Simulation summary

rev-vdW-DF2//r2SCAN+rVV10 predicts that the reaction Al* + 3 F* + SiI4(g) → Al vacancy + AlF2I(g) + SiFI3(g) at a top Al atom (originally bonded to 3 O and 3 F) on F-terminated α-Al2O3(0001) (15.3 F/nm²) (surface unit cell of 1.37 nm²) (remark: r2SCAN+rVV10 missed its lab check on which materials etch) has an overall reaction energy per removed atom of 3.85 eV.
r2SCAN+rVV10 gives the reaction Al* + 3 F* + Ga(NMe2)3(g) → AlF2(NMe2)(g) + GaF(NMe2)2(g) at the added Al atom (originally bonded to 5 F) on α-AlF3(01-12) carrying one AlF3 adspecies (surface unit cell of 1.92 nm²) (remark: this method missed its lab check on which materials etch) an overall reaction energy per removed atom of 3.67 eV.